* hexagonal Zn₃Ni₂Y (P6/mmm), Sr-on-Y substitution (SrY), 1/6 substitution: SevenNet-l3i5 (machine-learned potential) substitutional energy 1.00 eV
* orthorhombic strontium gallate (SrGa₂O₄) (Ama2), F-on-O substitution (FO) (site 1 of 3), 1/24 substitution: SevenNet-l3i5 (machine-learned potential) substitutional energy -0.03 eV
* monoclinic GaRu₂B (C2/c), Cu-on-Ru substitution (CuRu), 1/12 substitution: r2SCAN+SOC (remark: doubtful: it includes the strain energy of another functional's geometry) substitutional energy 1.25 eV
* orthorhombic B₄PAs₂Sb (Pmm2), S-on-P substitution (SP), 1/8 substitution: AM05 (remark: doubtful: it includes the strain energy of another functional's geometry) substitutional energy 1.97 eV